antimony(III) telluride (Sb2Te3) (#62) was studied in PET-OMat-S+D3(BJ) (machine-learned potential), where its formation energy equals -0.09 eV/atom. In experiments on Sb2Te3 (rhombohedral, R-3m), the formation enthalpy is -56.5 kJ/mol (298 K).